formula  symmetry  system  functional  remark  result
monoclinic zirconia  -  C–Sr defect pair (C(O)–Sr(Zr)), charge +2, on the O site with 3 Zr at 2.05 to 2.16 Å, atom: Sr with 6 O at 2.34 to 2.48 Å and 1 C at 2.95 Å, part of the defect  HSE06 ΔSCF on r2SCAN geometries  such values missed their lab check, which had only other elements  Sr 3d binding energy minus that of strontium substituting for zirconium in charge state -2 2.02 eV
tetragonal strontium titanate  #140  Pd on the Ti site, charge 0, atom: Sr with 12 O at 2.66 to 2.87 Å and 1 Pd at 3.36 Å, 3.4 Å from the defect  HSE06 ΔSCF on r2SCAN geometries  such values missed their lab check, which had only other elements  ΔBE(Sr 3d) vs. defect-free bulk 0.06 eV